Calculations on CuPd6Sr2Si (space group C2/m, no. 12) with r²SCAN yield a permittivity at 633 nm (ε1) of 0.22 and a permittivity at 633 nm (ε2) of 20.

With r²SCAN, we obtain for NpSeF (space group P-6m2) an electron density of states mass of 0.39 m_e, an effective density of conduction states at 300 K of 6.1e+18 per cm³, a distance to the next conduction band of its spin of 0.63 eV, a hole mass of 2.1 m_e, a hole density of states mass of 5.8 m_e and an effective density of valence states at 300 K of 3.5e+20 per cm³.

Calculations on Bi4Zn2SrBa (space group I4mm, no. 107) with r2SCAN+rVV10 yield a mean Bader charge (Ba) of 1.24 e, a mean Bader charge (Sr) of 1.38 e, a mean Bader charge (Zn) of 0.20 e and a mean Bader charge (Bi) of -0.75 e.

Calculations on K2CaHgBr6 (space group R3) with r2SCAN+rVV10 shifted to the HSE06 gap yield a refractive index at 589 nm (across c) of 1.91 and a refractive index at 589 nm (along c) of 1.90.

Calculations on PtRb2Cl6 (space group Fm-3m, no. 225) with HSE yield a calculated band gap of 3.16 eV.

With r²SCAN, we obtain for Rh2Ta9S6 (space group P-62m) a bulk modulus of 137 GPa.

With r²SCAN, we obtain for Ga2AuSc (space group Cmcm, no. 63) (remark: metallic, and in good metals electrons carry most of the heat) a bulk over shear modulus of 2.46, a longitudinal sound speed of 4.33 km/s, a transverse sound speed of 2.22 km/s, a mean sound speed of 2.49 km/s, a Debye temperature of 285 K and a minimum lattice thermal conductivity of 0.72 W/(m K).

With r²SCAN, we obtain for AlPd5Sc2 (space group Pbam, no. 55) a resistivity times mean free path along worst axis of 21.3 ×10⁻¹⁶ Ω m².